{"formula": "low-cristobalite SiO2(101) carrying 4.9 single (Q³) SiOH groups per 100 Å²", "case": "reaction O-Si(NMe2)3* + NH3 → O-Si(NH2)(NMe2)2* + HNMe2 (co-reactant's ligand exchange; following O-H* + Si(NMe2)4 → O-Si(NMe2)3* + HNMe2; the grafted Si is bonded to one O of the surface), 1.63 nm² cell", "xc": "transition-state theory on HSE06-D3(BJ)//r²SCAN+rVV10 with a ωB97M-V cluster correction", "remark": "r2SCAN+rVV10 missed its lab check on barriers; a higher saddle may lie on the way", "log10 of the first-order rate constant in s⁻¹ for barrier crossing from the adsorbed state at 300 °C": -3.4, "log10 of the first-order rate constant in s⁻¹ for barrier crossing from the adsorbed state at 400 °C": -1.4}